{"compound": "amorphous SiO2 bearing 1.4 free OH groups per nm²", "system": "ligand transfer O* + POCl3 → O-POCl2* + Cl*, which hands Cl to a top Si atom (originally bonded to 4 O), 1.45 nm² supercell", "method": "ωB97M-V//r2SCAN+rVV10 with a CCSD(T) cluster correction", "remark": "not checked against measurements; a lower path may exist; one patch of a glass that a learned potential made; the site is in a strained three-membered ring; the surface is metastable, as it has a lower form", "barrier height measured from the adsorbed state [eV]": 2.58, "relative energy of the transition state, with the separated reactants as zero [eV]": 1.67, "barrier height for the reverse reaction [eV]": 3.74, "maximum energy climb along the reaction path, from any state to a later one [eV]": 2.58}
{"compound": "otherwise H-covered Ge(001)-2×1", "system": "reaction Si2Cl6(g) → SiCl3* + SiCl3* (dissociative adsorption) at the two atoms of one dimer (bare Ge and bare Ge), 2.56 nm² cell", "method": "rev-vdW-DF2//r2SCAN+rVV10", "remark": "r2SCAN+rVV10 missed its lab check on barriers; a higher saddle may lie on the way; a lower path may exist; other bonds change too", "activation barrier relative to an intermediate [eV]": 1.80, "ΔE‡ measured from the infinitely separated reactants [eV]": 0.36, "reverse activation barrier Ea(rev) [eV]": 2.36}